Calculated properties

| Formula | Symmetry | Case | Method | Remark | Result |
|---|---|---|---|---|---|
| TaWMo₂Si₈ | Pmmm, No. 47 | (100) plane strained biaxially by +0.75% | DFT (r2SCAN) | - | density of states within about 0.4 eV of the Fermi level 0.202 states/eV per atom; energy relative to the unstrained cell 2.002 meV/atom; mean in-plane stress, positive in tension 3.231 GPa |
| FeZnTe2 | P-4m2 | - | DFT (LDA) | doubtful | density of states within about 0.4 eV of the Fermi level 0.869 states/eV per atom |
| ZrV₃Si₈ | C222, No. 21 | - | DFT-PBEsol | - | density of states within about 0.4 eV of the Fermi level 0.421 states/eV per atom |
| Fe₆PtPd₅ | P4/mmm, No. 123 | -1.6% uniaxial deformation along [100] | DFT-PBE | - | density of states within about 0.4 eV of the Fermi level 0.754 states/eV per atom; spin polarisation near the Fermi level -56.00 %; largest spin moment on one atom 2.931 μB; uniaxial stress, positive in tension -4.636 GPa |
| LiFeNbO₄ | Imma, No. 74 | -2.4% uniaxial deformation along [100] | DFT (LDA) | doubtful | density of states within about 0.4 eV of the Fermi level 0.379 states/eV per atom; spin polarisation near the Fermi level -71.12 % |
| InCu₃O₂ | Pmma, No. 51 | at 8 gigapascals | DFT-PBE | - | density of states within about 0.4 eV of the Fermi level 0.165 states/eV per atom |
| LiLaBi₂O₇ | I-4m2, No. 119 | sheared by +5.4% between the [100] and [001] axes | DFT (LDA) | doubtful | density of states within about 0.4 eV of the Fermi level 0.117 states/eV per atom |
| Nb₂CN | P4/nmm, No. 129 | - | DFT (LDA) | doubtful | density of states within about 0.4 eV of the Fermi level 0.460 states/eV per atom |
| TiMo₃Se₃Te₅ | P3m1, No. 156 | (0001) plane strained biaxially by +3% | optB88-vdW | - | density of states within about 0.4 eV of the Fermi level 0.270 states/eV per atom |
| Ca₃Cu₂O₄Cl₂ | I4/mmm, No. 139 | +2.4% [001] uniaxial strain, lateral dimensions fixed | DFT (r2SCAN) | - | density of states within about 0.4 eV of the Fermi level 0.137 states/eV per atom; energy relative to the unstrained cell 1.041 meV/atom; uniaxial stress, positive in tension 0.827 GPa |
| Co2AuCu3Sn6 | P312 | - | DFT-PBE | - | density of states within about 0.4 eV of the Fermi level 0.508 states/eV per atom |
| Pd3Ni4 | R-3m | spins ferromagnetic | DFT-PBE | - | density of states within about 0.4 eV of the Fermi level 1.447 states/eV per atom; spin polarisation near the Fermi level -60.98 %; largest spin moment on one atom 0.774 μB |
| Ga₃N₂Sb | P3m1, No. 156 | - | DFT-PBEsol | doubtful | density of states within about 0.4 eV of the Fermi level 0.208 states/eV per atom |
| Zr2CN | P4/mmm | P4/mmm order with 67% unlike pairs | RPBE | - | density of states within about 0.4 eV of the Fermi level 0.252 states/eV per atom |
| Li₂Pt₇Pd₇ | Cm, No. 8 | (010) plane strained biaxially by +0.8% | DFT-PBE | - | density of states within about 0.4 eV of the Fermi level 1.095 states/eV per atom; energy relative to the unstrained cell 1.533 meV/atom; mean in-plane stress, positive in tension 2.438 GPa |
| spinel Mg₂VO₄ | - | moments aligned ferromagnetically | PBEsol+U | doubtful: the average over energy may be far from the value at the Fermi level itself, and can even change the other way | density of states within about 0.4 eV of the Fermi level 0.341 states/eV per atom |
| AsAlB₂N₄ | P3m1, No. 156 | - | DFT (LDA) | - | density of states within about 0.4 eV of the Fermi level 0.247 states/eV per atom |
| TlMnO₃ | R3c, No. 161 | - | DFT-PBE | - | density of states within about 0.4 eV of the Fermi level 0.331 states/eV per atom; spin polarisation near the Fermi level 1.98 %; largest spin moment on one atom 3.300 μB |
| Co₃NiSi₈ | Pm-3m, No. 221 | at 12 gigapascals | DFT-PBE | - | density of states within about 0.4 eV of the Fermi level 0.278 states/eV per atom |
| HfZr₅N₆ | C2/m, No. 12 | - | DFT-PBEsol | - | density of states within about 0.4 eV of the Fermi level 0.319 states/eV per atom |
| W2Ta2S3Se5 | P3m1 | - | vdW-DF-cx | - | density of states within about 0.4 eV of the Fermi level 0.346 states/eV per atom |
| tin ditelluride (SnTe₂) | Fd-3m, No. 227 | (001) plane strained biaxially by -3% | PBE+D3(BJ) | - | density of states within about 0.4 eV of the Fermi level 0.640 states/eV per atom; mean in-plane stress, positive in tension -1.391 GPa |
| VO2 | I4/mmm | +2% uniaxial strain along [001] | DFT-PBEsol | - | density of states within about 0.4 eV of the Fermi level 0.478 states/eV per atom; spin polarisation near the Fermi level 54.20 %; largest spin moment on one atom 0.713 μB; energy relative to the unstrained cell 1.297 meV/atom; uniaxial stress, positive in tension 0.978 GPa |
| AgAuSe | Fddd, No. 70 | - | PBE+D3(BJ) | - | density of states within about 0.4 eV of the Fermi level 0.055 states/eV per atom |
| RuV₂WO₁₀ | Pmn2₁, No. 31 | (001) plane strained biaxially by +2% | DFT (r2SCAN) | doubtful: the average over energy may be far from the value at the Fermi level itself, and can even change the other way | density of states within about 0.4 eV of the Fermi level 0.231 states/eV per atom |
| Hf₄S₅Te₃ | Pm, No. 6 | - | rev-vdW-DF2 | - | density of states within about 0.4 eV of the Fermi level 0.148 states/eV per atom |
| Sn₂Se₃Te | P3m1, No. 156 | - | PW91 | - | density of states within about 0.4 eV of the Fermi level 0.456 states/eV per atom |
| GaAl₂P₃ | P-3m1, No. 164 | - | DFT (LDA) | - | density of states within about 0.4 eV of the Fermi level 0.375 states/eV per atom |
| MoFeIr₂B₂ | Pmn2₁, No. 31 | (010) plane strained biaxially by +2% | RPBE | - | density of states within about 0.4 eV of the Fermi level 0.596 states/eV per atom; spin polarisation near the Fermi level -9.44 %; largest spin moment on one atom 2.375 μB |
| WTaS₂Se₂ | P3m1, No. 156 | - | PBE+D3(BJ) | - | density of states within about 0.4 eV of the Fermi level 0.345 states/eV per atom |
| W3Mo5N8 | Pmm2 | Pmm2 order with 56% unlike pairs | DFT-PBEsol | - | density of states within about 0.4 eV of the Fermi level 0.385 states/eV per atom |
| Nb₃CN₂ | C2/m, No. 12 | +1.2% uniaxial deformation along [001] | DFT-PBE | - | density of states within about 0.4 eV of the Fermi level 0.394 states/eV per atom; energy relative to the unstrained cell 1.781 meV/atom; uniaxial stress, positive in tension 4.269 GPa |